At the r2SCAN on r2SCAN+rVV10 geometries level, a surface Si atom (bonded to 3 N, and to Cl of the adsorbate; 0.4 Å above the adsorbate-free surface's top heavy atom; one of 2 alike) beside intact adsorbed HfCl4 on bare β-Si3N4(10-10) (coverage 0.76 per nm²) (remark: partly dissociated, with a bond stretched by over 18%; at best metastable, as a reacted form is lower) shows an initial-state Bader charge of Si (no core hole) of 3.04 e and a Bader atomic charge q(Si) in the core-hole final state, hole charge counted of 2.86 e.

At the r2SCAN on r2SCAN+rVV10 geometries level, a surface Si atom (bonded to 4 O, and to N of the adsorbate; 1.4 Å below the adsorbate-free surface's top heavy atom) beside intact adsorbed HNMe2 on amorphous SiO₂ with a surface fluorine density of 4.1 nm⁻² (adsorbate coverage of 0.69 per nm²) (remark: one small patch, and a learned potential made the glass; the surface is metastable, as it has a lower form) shows an initial-state Bader charge of Si (no core hole) of 3.22 e and a Bader atomic charge q(Si) in the core-hole final state, hole charge counted of 3.34 e.

According to r2SCAN on r2SCAN+rVV10 geometries, a surface Si atom (bonded to 4 Si; 0.1 Å above the adsorbate-free surface's top heavy atom) beside reacted AlMe3 (split into C2H6Al (on Si) and CH3 (on Si)) on bare Si(111), with adatoms and rest atoms (2×2) (coverage 0.65 per nm²) (remark: the real surface's full reconstruction is left out; other products may be lower) has an initial-state Bader charge of Si (no core hole) of 0.18 e and a Bader atomic charge q(Si) in the core-hole final state, hole charge counted of -0.60 e.

At the r2SCAN on r2SCAN+rVV10 geometries level, a Si atom (in Cl5Si2; bonded to 3 Cl and Si, and to O of the surface) of the adsorbed product of the step O-H* + Si2Cl6 → O-Si(SiCl3)Cl2* + HCl (SiCl3 = trichlorosilyl) on (0001) face of hexagonal-phase La₂O₃ after hydroxylation, with OH at an areal density of 10.0 nm⁻² (adsorbate coverage of 0.83 per nm²) (remark: one of several forms of this termination; the surface is metastable, as it has a lower form; the product may have lower forms) shows an initial-state Bader charge of Si (no core hole) of 2.40 e.

According to r2SCAN on r2SCAN+rVV10 geometries, a Si atom (bonded to 3 C and Cl) of intact adsorbed SiMe3Cl on amorphous HfO₂ with a surface fluorine density of 6.7 nm⁻² (adsorbate coverage of 0.84 per nm²) (remark: one small patch, and a learned potential made the glass; the surface is metastable, as it has a lower form) has an initial-state Bader charge of Si (no core hole) of 2.79 e, a Bader atomic charge q(Si) in the core-hole final state, hole charge counted of 1.86 e and a core-hole-induced increase in the adsorbate's Bader electron count (overestimates CT) of 0.08.

At the r2SCAN on r2SCAN+rVV10 geometries level, a surface Si atom (bonded to 3 Ge, and to N of the adsorbate; 0.4 Å below the adsorbate-free surface's top heavy atom) beside reacted Sn(NMe2)4 (split into C6H18N3Sn (on Ge and Si) and C2H6N (on Si)) on clean, dimerized Si₀.₅Ge₀.₅(100) with p(2x2) dimer buckling (adsorbate coverage of 0.82 per nm²) (remark: one random arrangement of the alloy; other products may be lower) shows an initial-state Bader charge of Si (no core hole) of 1.12 e and a Bader atomic charge q(Si) in the core-hole final state, hole charge counted of 0.34 e.

At the r2SCAN on r2SCAN+rVV10 geometries level, a Si atom (bonded to H and N, and to 3 Ru of the surface) of intact adsorbed SiH3(NMe2) on 1 ML H(fcc)/Ru(0001) (adsorbate coverage of 0.99 per nm²) shows an initial-state Bader charge of Si (no core hole) of 2.31 e, a Bader atomic charge q(Si) in the core-hole final state, hole charge counted of 1.29 e and a core-hole-induced increase in the adsorbate's Bader electron count (overestimates CT) of 1.56.

According to r2SCAN on r2SCAN+rVV10 geometries, a Si atom (in H5Si2; bonded to 2 H and Si, and to O of the surface) of reacted Si2H6 (split into H5Si2 (on O) and H (on Ga)) on clean β-Ga₂O₃(010) surface (adsorbate coverage of 0.73 per nm²) (remark: the surface is metastable, as it has a lower form; other products may be lower) has an initial-state Bader charge of Si (no core hole) of 2.27 e, a Bader atomic charge q(Si) in the core-hole final state, hole charge counted of 1.30 e and a core-hole-induced increase in the adsorbate's Bader electron count (overestimates CT) of 0.34.